Calculated properties

formula  space group  system  theory  Seebeck coefficient at 600 K (doping 1e+18 per cm³) [μV/K]  Seebeck coefficient at 600 K (doping 1e+19 per cm³) [μV/K]  Seebeck coefficient at 600 K (doping 1e+20 per cm³) [μV/K]  Seebeck coefficient at 600 K (doping 1e+21 per cm³) [μV/K]
SbSeS5  P1  electrons  HSE06 with spin–orbit coupling  -617  -418  -222  -44